Simulation summary

[DFT (r2SCAN)] Cu2Ag2TeO6 in #12: rigidity modulus = 25 GPa, modulus of elasticity = 66 GPa
[DFT (r2SCAN)] GaZnIr2NiGe2 in #129: rigidity modulus = 35 GPa, modulus of elasticity = 98 GPa
[r²SCAN+rVV10] AlLi3Cs4As2Te2 in #49: rigidity modulus = 12 GPa, modulus of elasticity = 31 GPa
[r²SCAN+U] Ni12Mg11CuO24 in #12: rigidity modulus = 103 GPa, modulus of elasticity = 261 GPa
[DFT (r2SCAN)] Mn3Sc2Ge in #40: rigidity modulus = 66 GPa, modulus of elasticity = 151 GPa
[r²SCAN+rVV10] CaGeAs in Cmcm: rigidity modulus = 28 GPa, modulus of elasticity = 70 GPa
[DFT-PBEsol] Al2BePd3 in #65: rigidity modulus = 43 GPa, modulus of elasticity = 120 GPa
[r²SCAN+rVV10] Sn15AlCd7MoMg8As32 in #81: rigidity modulus = 25 GPa, modulus of elasticity = 65 GPa